According to r2SCAN on HSE06 geometries, the Zn(Si)–B(Si) center in diamond cubic Si (Fd3̄m) (charge 0, spin 1/2, about Cs symmetry, nucleus: Si with 4 Si at 2.35 to 2.36 Å, 3.79 Å from the atom with the most spin, mean of 2 alike) (remark: the ground state is unsure; probably depends on the cell's size) has a spin density integrated over the atom's Voronoi cell of 0.016 electrons.

According to r2SCAN on HSE06 geometries, C(O) in alpha-quartz O₂Si (charge +1, spin 1/2, about C1 symmetry, nucleus: Si with 4 O at 1.59 to 1.64 Å, 4.24 Å from the atom with the most spin) (remark: this charge is never the stable one) has a spin density integrated over the atom's Voronoi cell of 0.003 electrons.

At the HSE06 hybrid DFT level, interstitial H next to interstitial H in hexagonal La2O3 (P-3m1) (charge -1, spin 1/2, about C2 symmetry, nucleus: La with 7 O at 2.35 to 2.74 Å, 4.8 Å from the atom with the most spin, mean of 2 alike) (remark: this charge is never the stable one) shows a spin density integrated over the atom's Voronoi cell of 0.003 electrons, a Np↑ − Np↓ in the atom's PAW sphere of 0.001 electrons, a d contribution to the site's PAW-sphere spin magnetisation of 0.001 electrons and a f-projected spin magnetization within the atom's PAW sphere of 0.001 electrons.

According to PBEsol on HSE06 geometries, Ge(N) in beta-N₄Si₃ (charge 0, spin 1/2, on the N site with 3 Si at a mean 1.73 Å, about C3h symmetry, nucleus: Si with 4 N at 1.71 to 1.74 Å, 3.98 Å from the atom with the most spin, mean of 6 alike) (remark: this charge is never the stable one) has a spin density integrated over the atom's Voronoi cell of 0.001 electrons.

According to PBEsol on HSE06 geometries, Oᵢ in baddeleyite-type HfO₂ (charge +1, spin 1/2, about C1 symmetry, nucleus: Hf with 8 O at 2.08 to 2.28 Å, 2.17 Å from the atom with the most spin) has a spin density integrated over the atom's Voronoi cell of -0.009 electrons.

At the PBEsol on HSE06 geometries level, the Oᵢ–B(C) center in 4H-CSi (4H polytype, charge 0, spin 1/2, on the hexagonal site of C, about Cs symmetry, nucleus: Si with 3 C at 1.87 to 1.89 Å and 1 B at 1.89 Å, 1.89 Å from the atom with the most spin, mean of 2 alike) (remark: this charge is never the stable one) shows a spin density integrated over the atom's Voronoi cell of 0.018 electrons.

At the DD-PBE0 on HSE06 geometries level, C on O's site next to a vacancy of O in HfZrO4 (Pc) (polar orthorhombic phase, Hf and Zr in alternate (001) planes, charge +3, spin 1/2, on the O site with 1 Hf and 2 Zr at a mean 2.11 Å and the O site with 2 Hf and 1 Zr at a mean 2.11 Å, about C1 symmetry, nucleus: Hf with 5 O at 2.05 to 2.11 Å and 1 C at 2.19 Å, 2.19 Å from the atom with the most spin) shows a spin density integrated over the atom's Voronoi cell of 0.044 electrons.

At the r2SCAN on HSE06 geometries level, Cuᵢ in zinc-blende GeSi (F4̄3m) (an ordered alloy, charge 0, spin 1/2, about Td symmetry, nucleus: Si with 4 Ge at 2.41 to 2.44 Å and 1 Cu at 2.45 Å, 2.45 Å from the atom with the most spin, mean of 4 alike) (remark: probably depends on the cell's size) shows a spin density integrated over the atom's Voronoi cell of 0.021 electrons.

At the HSE06 hybrid DFT level, Si(N) in wurtzite GaN (P6₃mc) (charge 0, spin 1/2, about C1 symmetry, nucleus: Si with 4 Ga at 2.22 to 2.31 Å, part of the defect and with the most spin) shows a spin density integrated over the atom's Voronoi cell of 0.405 electrons, a s-orbital spin population in the atom's PAW sphere of 0.004 electrons, a Np↑ − Np↓ in the atom's PAW sphere of 0.189 electrons and a d contribution to the site's PAW-sphere spin magnetisation of 0.005 electrons.

At the DD-PBE0 on HSE06 geometries level, F on O's site next to a vacancy of Sn in rutile SnO2 (P42/mnm) (charge -2, spin 1/2, about C1 symmetry, nucleus: Sn with 6 O at 2.06 to 2.08 Å, 3.57 Å from the atom with the most spin) shows a spin density integrated over the atom's Voronoi cell of -0.001 electrons.

According to DD-PBE0 on HSE06 geometries, Fe(Ti) in rutile O₂Ti (P4₂/mnm) (charge +2, spin 2, about Cs symmetry, nucleus: Ti with 6 O at 1.86 to 2.08 Å, 2.98 Å from the atom with the most spin) has a spin density integrated over the atom's Voronoi cell of -0.004 electrons.

At the PBEsol on HSE06 geometries level, the v(P)–v(Ga) center in cubic GaP (charge -3, spin 1/2, about Cs symmetry, nucleus: Ga with 3 P at 2.42 to 2.53 Å and 1 Ga at 2.82 Å, 3.46 Å from the atom with the most spin, mean of 2 alike) shows a spin density integrated over the atom's Voronoi cell of 0.053 electrons.